| Crystal | Functional | Remark | Result |
|---|---|---|---|
| P6/mmm YCo5(11-21) on P63/mmc VP(10-10) | r2SCAN+rVV10 | - | work of separation per unit area 3.89 J/m2; shortest distance across the interface 2.17 Å; work function of YCo$_5$ minus that of VP -0.899 eV |
| R-3m KPrO2(10-14) on P4/nmm WO3(001) | r2SCAN+rVV10 with HSE06 band edges | 4f levels left out | hole barrier from KPrO$_2$ into WO$_3$ 1.07 eV; electron barrier from WO$_3$ into KPrO$_2$ 4.43 eV |